Computed values

Si: the Si(001) surface with 1 C, 2 O and 3 H added, structure fbee50 | PBEsol | energy from the start: -0.43 eV